According to DFT (r2SCAN), a Sr2CaO3(103) slab (No. 70) has a surface energy of 0.65 J m⁻².
At the r²SCAN+rVV10 level, an AgCuHgSiS4(103) slab (No. 82) shows a surface energy of 0.57 J m⁻².
At the r²SCAN+rVV10 level, the (110) surface of TiSn4O10 (P-421m) shows a surface energy of 1.35 J m⁻².
At the DFT (r2SCAN) level, a Pd4Ag3(10-17) slab (No. 166) shows a surface energy of 1.26 J m⁻².
According to r²SCAN+rVV10, a Fe5Ir3(111) slab (No. 65) has a surface energy of 2.95 J m⁻².
At the DFT (r2SCAN) level, a scheelite-type ScVO4(001) slab (No. 88) shows a surface energy of 0.70 J m⁻².
At the DFT (r2SCAN) level, the (201) surface of Mn3O5(OH) (Pnma) shows a surface energy of 0.73 J m⁻².
According to DFT (r2SCAN), a Li3Au13(122) slab (No. 38) has a surface energy of 0.93 J m⁻².
According to DFT (r2SCAN), a Ru2O5(310) slab (No. 15) has a surface energy of 1.17 J m⁻².
According to DFT (r2SCAN), a FeAl3(101) slab (No. 136) (without spin polarization) (remark: may be polar) has a surface energy of 2.04 J m⁻².
At the DFT (r2SCAN) level, a beta-ZnMoO4(111) slab shows a surface energy of 0.59 J m⁻².
According to DFT (r2SCAN), a NbReSi(231) slab (No. 46) has a surface energy of 2.26 J m⁻².
According to DFT (r2SCAN), a TmZnAsO(101) slab (No. 129) has a surface energy of 0.97 J m⁻².
At the DFT (r2SCAN) level, the (331) surface of Pt7Cu (Fm-3m) shows a surface energy of 1.99 J m⁻².
At the DFT (r2SCAN) level, a Lu2Pd3Ga(10-13) slab (No. 164) shows a surface energy of 1.12 J m⁻².
According to DFT (r2SCAN), a SrZr(BO3)2(01-12) slab (No. 148) has a surface energy of 0.72 J m⁻².
At the DFT (r2SCAN) level, a DyHfB4(11-24) slab (No. 191) shows a surface energy of 2.71 J m⁻².
At the DFT (r2SCAN) level, an Os2TaAl(111) slab (No. 225) shows a surface energy of 3.75 J m⁻².
At the DFT (r2SCAN) level, the (111) surface of CoBe2 (Fd-3m) shows a surface energy of 2.62 J m⁻².
At the DFT (r2SCAN) level, a Sc5Ge3(0001) slab (No. 193) shows a surface energy of 1.36 J m⁻².
According to DFT (r2SCAN), the (111) surface of NiTa2O6 (P42/mnm) has a surface energy of 1.35 J m⁻².
According to DFT (r2SCAN), the (114) surface of LaGa2Al2 (I4/mmm) has a surface energy of 0.89 J m⁻².
At the DFT (r2SCAN) level, an omega-RhCu2Al7(101) slab shows a surface energy of 1.35 J m⁻².
At the DFT (r2SCAN) level, an Y5Ga2O2(110) slab (No. 74) shows a surface energy of 1.04 J m⁻².
At the DFT (r2SCAN) level, an elpasolite Rb2KInF6(111) slab (remark: perhaps lowered by a distortion) shows a surface energy of 0.33 J m⁻².
According to DFT (r2SCAN), a Mg2GaSbO6(0001) slab (No. 146) has a surface energy of 1.10 J m⁻².
According to r²SCAN+rVV10, the (101) surface of kyanite (Al2SiO5) (P-1) has a surface energy of 1.71 J m⁻².
At the r²SCAN+rVV10 level, a Th2Zn2Te(01-12) slab (No. 166) shows a surface energy of 1.35 J m⁻².
At the r²SCAN+rVV10 level, a PtTeCl2(111) slab (No. 2) shows a surface energy of 0.28 J m⁻².
At the DFT (r2SCAN) level, a Tl2CdSnTe4(100) slab (No. 121) shows a surface energy of 0.18 J m⁻².
At the DFT (r2SCAN) level, a Tm4ZrN5(31-2) slab (No. 12) shows a surface energy of 1.36 J m⁻².
At the r²SCAN+U level, a CuTaO3(11-1) slab (No. 12) shows a surface energy of 0.79 J m⁻².